With DD-PBE0 on HSE06 geometries, we obtain for the Mg_Ti–V_O center in rutile titanium dioxide (P4_2/mnm, No. 136) (charge -1, spin 1/2, about C1 symmetry, nucleus: Mg with 5 O at 1.95 to 2.04 Å, part of the defect, 3.38 Å from the atom with the most spin) (remark: the isotropic part lacks core polarization) a ²⁵Mg isotropic hyperfine coupling constant of -0.02 MHz and an axial component b of the ²⁵Mg hyperfine tensor (A_∥ = A_iso + 2b) of -0.08 MHz.
With DD-PBE0 on HSE06 geometries, we obtain for the Ca_Al–O_N center in wurtzite aluminum nitride (P6_3mc, No. 186) (charge +1, spin 1/2, about C1 symmetry, nucleus: N with 3 Al at 1.90 to 1.94 Å and 1 Ca at 2.22 Å, with the most spin) an isotropic ¹⁴N hfcc of 22.7 MHz, a ¹⁴N anisotropic hyperfine constant b (A∥ = a + 2b) of 35.7 MHz, a quadrupolar coupling constant C_Q for nitrogen-14 of 5.23 MHz and a net unpaired spin inside the atomic Voronoi polyhedron of 0.753 electrons.
Calculations on a surface W atom (bonded to H and 10 W, and to 2 C of the adsorbate; 0.1 Å above the adsorbate-free surface's top heavy atom) beside intact adsorbed tricarbonyl(1,3-cyclohexadiene)ruthenium on W(110) (clean surface) (surface coverage 0.88 nm⁻²) with RPBE ΔSCF on r2SCAN+rVV10 geometries (remark: its lab check passed, but had no case like this; partly dissociated, with a bond stretched by over 18%) yield a W 4f7/2 core-level binding energy relative to E_F (calibrated against one experimental peak) of 31.38 eV and a ΔBE(W 4f7/2) vs. the substrate peak of -0.01 eV.
Calculations on a Zn atom (bonded to 5 O; 4.00 Å from the defect) at an O vacancy (charge 0; the missing O was bonded to 1 Ga and 2 Zn; nearest metals Zn at 1.3 Å, Ga at 1.6 Å, Zn at 2.2 Å, Zn at 3.4 Å and Ga at 3.4 Å) in amorphous gallium zinc oxide with an atomic Ga:Zn ratio of 1:2 with DFT (r2SCAN) (remark: such values missed their lab check; a learned potential made the glass) yield a C_Q(⁶⁷Zn) of -19.9 MHz and an asymmetry parameter of the nuclear quadrupole interaction of 0.87.